DFT results

Crystal	Space group	System	Method	Remark	Result
Ga$_5$BAs$_6$	P3m1	(10$\bar{1}$0)-plane biaxial strain: -3%	GGA-PBEsol	-	average in-plane stress (tensile positive) -5.066 GPa
titanium tungsten nitride TiWN$_2$	P4/mmm	lattice fixed to that of TiNbN$_2$	GGA-PBEsol	-	mean NN distance 2.146 Å; average distance from the W site to its 6 nearest neighbors 2.151 Å
cadmium tin selenide CdSn$_5$Se$_6$	Cmm2	-	DFT-LDA	-	average DOS within approximately ±0.4 eV of the Fermi level 0.185 states/eV per atom
zirconium monosulfide	P6$_3$/mmc	-	GGA-PBE	-	calculated density 5.782 g/cc; mean NN distance 2.642 Å; cell parameter a 3.400 Å; unit-cell parameter c 7.074 Å; average distance from the S site to its 6 nearest neighbors 2.642 Å
InSbSe$_3$	Cm	under 0.5 GPa	GGA-PBEsol	-	average volume per atom 31.5 Å³/atom
zinc tin lead chloride ZnSnPbCl$_6$	P312	-	GGA-PBEsol	-	m$_e$* 0.33 m_0
In$_2$Ga$_2$PBi$_3$	Pmm2	-	RPBE	doubtful: it includes the strain energy of another functional's geometry	formation energy per atom -0.03 eV atom⁻¹
intermetallic TiNb	I4$_1$/amd	-	TPSS	-	average DOS within approximately ±0.4 eV of the Fermi level 1.586 states/eV per atom
barium strontium hafnium oxide (BaSrHf2O6)	P4/mmm	-2% [010] uniaxial strain	GGA-PBE	-	average Poisson strain 0.524 %
ordered In$_{0.5}$Ga$_{0.5}$Te	I222	-	HSEsol	doubtful: the k-points may have missed a band edge, or a crossing of bands	calculated band gap E$_g$ 0.48 eV
cobalt zinc silicide Co$_3$ZnSi$_5$	P3m1	(0001)-plane biaxial strain: +3.6%	PET-OMAD-S (machine-learned potential)	-	average volume per atom 13.4 Å³/atom
CuInAsCl	R3m	-	r2SCAN+rVV10	-	average DOS within approximately ±0.2 eV of the Fermi level 0.338 states/eV per atom